{"formula": "Ag8Au2Sn", "sg": "C2/m", "xc": "r2SCAN", "E_form [eV per atom]": -0.02}
{"formula": "La5Au3", "sg": "C2/m", "xc": "r2SCAN", "E_form [eV per atom]": -0.65}
{"formula": "Li2PdSb", "sg": "F-43m", "xc": "r2SCAN", "E_form [eV per atom]": -0.70}
{"formula": "Pu2BrCl5", "sg": "Pm", "xc": "r²SCAN+rVV10", "E_form [eV per atom]": -2.41}
{"formula": "Sr2FeScO5", "sg": "Cmc21", "xc": "r²SCAN+U", "E_form [eV per atom]": -2.96}
{"formula": "LaScRh", "sg": "P4/nmm", "xc": "r2SCAN", "E_form [eV per atom]": -0.66}
{"formula": "K3NaTl2Cl6", "sg": "C2/m", "xc": "r²SCAN+rVV10", "E_form [eV per atom]": -1.88}
{"formula": "InGaSeS", "sg": "P-3m1", "xc": "r²SCAN+rVV10", "E_form [eV per atom]": -0.67}
{"formula": "Rb5NbO4F2", "sg": "Amm2", "xc": "r2SCAN", "E_form [eV per atom]": -2.51}
{"formula": "AgSn3Te4", "sg": "P2/c", "xc": "r²SCAN+rVV10", "E_form [eV per atom]": -0.23}
{"formula": "SrPd2GaAs", "sg": "P4/nmm", "xc": "r2SCAN", "E_form [eV per atom]": -0.81}
{"formula": "Na2PoCl6", "sg": "Pnnm", "xc": "r²SCAN+rVV10", "E_form [eV per atom]": -1.49}
{"formula": "Sc6Si2SeS3", "sg": "C2/m", "xc": "r2SCAN", "E_form [eV per atom]": -1.64}
{"formula": "scheelite-type LiHoF4", "xc": "r2SCAN", "E_form [eV per atom]": -4.10}
{"formula": "Cr2FeRh9", "sg": "P4/mmm", "xc": "r2SCAN", "E_form [eV per atom]": -0.14}
{"formula": "Cu2PdF6", "sg": "C2/c", "xc": "r2SCAN", "E_form [eV per atom]": -1.58}